First-principles data

crystal & symmetry & case & functional & remark & formation energy [eV] \\
\hline
Ge4STe3 & Pm, no. 6 & neutral Ge on the Te site (site 3 of 3), 32-atom supercell, elemental reference states & DFT-PBE & doubtful & 1.59 \\
Y2TaNbO8 & C2, no. 5 & neutral vacancy on the Nb sublattice, 48-atom supercell, elemental reference states & DFT-r2SCAN & - & 17.35 \\
Sn2Si3Ge5 & Cm, no. 8 & neutral Ge on the Si site (site 1 of 2), 30-atom supercell, elemental reference states & vdW-DF-C09 & doubtful: it includes the strain energy of another functional's geometry & -0.05 \\
vacancy-ordered double perovskite Rb2SnCl6 & Fm-3m & neutral Sn vacancy, 36-atom cell, from the pure elements & PBE+D3(BJ) & doubtful: it includes the strain energy of another functional's geometry & 8.04 \\
Mn2Co21B6 & Fm-3m & neutral Co vacancy (12-fold site), 29-atom cell, from the pure elements & PET-OMat-S (machine-learned potential) & - & 1.00 \\
Sc3InN4 & Cmmm, no. 65 & neutral vacancy on the Sc sublattice (site 1 of 2), 32-atom supercell, elemental reference states & DFT-PBEsol & - & 9.31 \\
MgS & P3m1 & neutral Mg vacancy (site 6 of 8), 64-atom cell, Mg-rich & DFT-r2SCAN & - & 6.37 \\
TiNbRu4Al2 & R-3m, no. 166 & neutral Ru on the Ti site, 32-atom supercell, elemental reference states & MACE-MPA-0 (machine-learned potential) & - & 2.71 \\
InGaAl2N4 & P-42m, no. 111 & neutral vacancy on the In sublattice, 32-atom supercell, elemental reference states & r²SCAN+rVV10 & - & 5.92 \\
Li3Ga2 & R-3m, no. 166 & neutral Ga on the Li site (next to 7 Ga and 7 Li), Ga-rich limit, 35-atom supercell & DFT-r2SCAN & doubtful: it includes the strain energy of another functional's geometry & 0.19 \\
BiSb3Se2Te4 & Cm & neutral Bi-on-Sb antisite (site 2 of 3), 30-atom cell, from the pure elements & PBE+D3(BJ) & - & -0.27 \\
WS2 & - & neutral vacancy on the S sublattice in a sheet, S-rich limit, 36-atom supercell & PET-OMat-S (machine-learned potential) & - & 3.00 \\